{"compound": "bare beta-Ga₂O₃(010)", "system": "reaction GaCl3(CO)2* + 3 H* (on O) → Ga vacancy holding 3 H + GaCl3(CO)2(g) at a top Ga atom (originally bonded to 3 O), 1.37 nm² supercell", "method": "rev-vdW-DF2//r²SCAN+rVV10", "remark": "not checked against measurements; a state may be metastable; the surface is metastable, as it has a lower form", "etch product desorption energy [eV]": 2.42}
{"compound": "yttrium interstitial in amorphous Ru₅₀Ta₅₀", "system": "largest-void insertion with ionic relaxation, mean of the per-site values", "method": "r²SCAN", "remark": "a learned potential made the glass", "Bader charge of Y at the saddle point of the lowest-barrier hop [e]": 1.41, "V_Bader(Y) at the lowest-barrier saddle point [Å³]": 14.1, "Y magmom at the transition state of the easiest hop [Bohr magnetons]": 0.0, "distance from Y to its nearest atom at the easiest hop's saddle [Å]": 2.65}
{"compound": "HfF4(100) with one added HfF4 unit", "system": "reaction Hf* + 4 F* + 2 Hhfac(g) → HfF2(hfac)2(g) + 2 HF(g) at the added Hf atom (originally bonded to 6 F), 1.52 nm² cell", "method": "ωB97M-V//r²SCAN+rVV10", "remark": "r2SCAN+rVV10 missed its lab check on which materials etch", "ΔE_rxn per atom removed (overall reaction) [eV]": 1.53}
{"compound": "perovskite polymorph of SrHfO₃", "system": "Pnma phase, (001) film biaxially strained by 0%", "method": "r²SCAN+rVV10", "remark": "not checked against measurements", "ECoN(Hf)": 6, "maximum atomic displacement of Hf relative to its ideal position [Å]": 0.00, "maximum atomic displacement of O relative to its ideal position [Å]": 0.41}
{"compound": "clean Si₀.₅Ge₀.₅(100)-p(2×2) with buckled dimers", "system": "surface Ge atom (bonded to 3 Si, and to Al of the adsorbate; 0.3 Å below the adsorbate-free surface's top heavy atom) beside reacted AlMe3 (split into C2H6Al (on Ge and Si) and CH3 (on Si)), adsorption density 0.82 nm⁻²", "method": "r²SCAN ΔSCF on r²SCAN+rVV10 geometries", "remark": "its lab check passed, but had no case like this; one random arrangement of the alloy; a 3p hole stands in for the 3d one; other products may be lower", "Ge 3d5/2 core-electron binding energy (CEBE) from the adsorbate-free substrate's vacuum level on a scale anchored to one measured line [eV]": 33.87, "binding energy offset of the germanium 3d5/2 photoemission peak from the substrate's own peak [eV]": -0.04, "initial-state part of BE(Ge 3d5/2) − BE(substrate Ge 3d5/2) [eV]": -0.06, "final-state contribution to the Ge 3d5/2 core-level shift relative to the substrate peak [eV]": 0.02}
{"compound": "amorphous InGaZnO4 of low density (5.24 g/cm³)", "system": "Zn atom (bonded to 4 O at 1.92 to 2.04 Å), defect-free, quenched sample 6", "method": "HSE06 on r²SCAN geometries", "remark": "such values missed their lab check; a learned potential made the glass", "QCC C_Q for Zn-67 [MHz]": -18.7}
{"compound": "Pca2_1 ZrO₂:Nb with 12.5% Nb and 3.12% charge-compensating vacancies, both on the cation sublattice", "system": "zero stress, one Zr₂₇Nb₄O₆₄ special quasirandom structure (SQS)", "method": "r²SCAN+rVV10", "V per cation [Å³]": 33.58, "mean anion polar displacement (fluorite reference) [Å]": 0.296}
{"compound": "elemental silicon", "system": "H in an interstitial position complexed with a single vacancy (Hᵢ–V(Si)), charge -1, spin 1, about C3v symmetry, nucleus: H with 1 Si at 1.48 Å, part of the defect, 2.72 Å from the atom with the most spin", "method": "r²SCAN on HSE06 geometries", "remark": "the ground state is unsure", "¹H isotropic hyperfine coupling constant [MHz]": -0.01, "¹H dipolar hyperfine coupling T (A∥ = a_iso + 2T) [MHz]": 0.47, "atomic spin population (Voronoi partitioning) [electrons]": 0.087}